dried amorphous SiO2, with strained, exposed Si and 1.4 free OH per nm², reaction PH2(tBu) → PH2* + tBu* (opening one of the surface's Si-O bonds; PH2(tBu) = (tert-butyl)phosphine), 1.45 nm² cell, gas at 10 Pa | transition-state theory on optB88-vdW//r2SCAN+rVV10 (remark: r2SCAN+rVV10 missed its lab check on sticking probabilities; one patch of a glass that a learned potential made; the slab has a lower form; with estimated vibrations) | decadic logarithm of the rate coefficient in s⁻¹ for reaction out of the adsorbed state at 250 °C: -5.4
amorphous HfO2 with 6.7 OH per nm², reaction Ru(dmpd)2 → Ru(dmpd)* + dmpd* (Ru(dmpd)2 = bis(2,4-dimethylpentadienyl)ruthenium), 1.19 nm² cell, gas at 10 Pa | transition-state theory on optB88-vdW//r2SCAN+rVV10 (remark: r2SCAN+rVV10 missed its lab check on sticking probabilities; a lower path may exist; crowded by its periodic images; one patch of a glass that a learned potential made; other bonds change too; the saddle may be that of another motion; with estimated vibrations) | decadic logarithm of the rate coefficient in s⁻¹ for reaction out of the adsorbed state at 250 °C: -15.6
amorphous Al2O3 film surface with an areal OH density of 7.2/nm², reaction O-H* + AlMe2(OiPr) → O-AlMe2* + iPrOH (AlMe2(OiPr) = isopropoxodimethylaluminium) at a full inhibitor layer of bis(dimethylamino)dimethylsilane (bound by SiMe2(NMe2)2 + H* → SiC4H12N* + C2H7N; 1.8 per nm²), 1.11 nm² cell, gas at 10 Pa | transition-state theory on ωB97M-V//r2SCAN+rVV10 (remark: not checked against measurements; one patch of a glass that a learned potential made; the slab has a lower form; with estimated vibrations) | decadic logarithm of the rate coefficient in s⁻¹ for reaction out of the adsorbed state at 250 °C: 0.0
a-Si3N4 surface bearing 4.3 NH2 groups and 4.3 NH groups per nm², reaction [C5H7O2]* + HfCp2Me2 → Me* + [C5H7O2]Hf(C5H5)2Me (HfCp2Me2 = bis(cyclopentadienyl)dimethylhafnium) at a full inhibitor layer of acetylacetone (enol) (bound by Hacac + NH2* → C5H7O2* + NH3; 3.4 per nm²), less one molecule per cell,, 1.16 nm² cell, gas at 10 Pa | transition-state theory on ωB97M-V//r2SCAN+rVV10 (remark: not checked against measurements; from a constrained structure, not a true saddle; its edge-sharing tetrahedra may be unusually reactive; one patch of a glass that a learned potential made; the slab has a lower form; with estimated vibrations) | decadic logarithm of the rate coefficient in s⁻¹ for reaction out of the adsorbed state at 250 °C: -33.4